Crystal, System, Functional, Remark, "log10 θ_mol,eq (fractional, non-reactive) at 250 °C"
"dried amorphous SiO2, with strained, exposed Si and 1.4 free OH per nm²", "(tert-butyl)phosphine adsorbed, 1.45 nm² cell, gas at 10 Pa", transition-state theory on HSE06-D3(BJ)//r2SCAN+rVV10, not checked against measurements; one patch of a glass that a learned potential made; the slab has a lower form, -1.2